DFT results

O9RhV3 (C2/c, no. 15), p-type conduction by r2SCAN with spin–orbit coupling (remark: The undoped crystal's own electrons and holes change the coefficient by 10 μV/K or more up to 10¹⁹ per cm³ at 900 K, and the second set's often at heavier doping and lower temperature too. Those values, of which some even have their sign reversed, hang on the gap, and on giving electrons and holes the same relaxation time. r2SCAN usually makes a gap too narrow. HSE06 gives these bands a gap of 2.19 eV) => Seebeck coefficient at 600 K (doping 1e+18 per cm³) 737 μV/K, Seebeck coefficient at 600 K (doping 1e+19 per cm³) 548 μV/K, Seebeck coefficient at 600 K (doping 1e+20 per cm³) 349 μV/K, Seebeck coefficient at 600 K (doping 1e+21 per cm³) 146 μV/K